hybrid DFT (HSE06) run on interstitial O near the a-Al2O3/a-In3GaZn2O8 interface, distance to interface 1 = 5.6 Å, in a-Al2O3, local coordination 1 Al + 1 O at q = 0, 3 Al at q = -2 (remark: one site in one model; a metastable level; the defect moves or rebonds away from this site; its depth differs with its charge; this method missed its lab check) finished: ε(0/-1) − E_VBM, a-In3GaZn2O8 = 2.18 eV, thermodynamic transition level (0/-1), energy below the conduction band minimum of amorphous In3GaZn2O8 = 0.08 eV, ε(0/-1) − E_VBM, a-Al2O3 = 2.29 eV, thermodynamic transition level (0/-1), energy below the conduction band minimum of amorphous Al2O3 = 3.15 eV, ε(-1/-2) − E_VBM, a-In3GaZn2O8 = 1.92 eV, thermodynamic transition level (-1/-2), energy below the conduction band minimum of amorphous In3GaZn2O8 = 0.34 eV